Calculated properties

compound  space group  functional  formation energy [eV per atom]
SrCaIr2Fe2Si4  C222, #21  hybrid DFT (HSE06)  -0.45
Ag8Al  I4/mmm, #139  SevenNet-l3i5 (machine-learned potential)  -0.03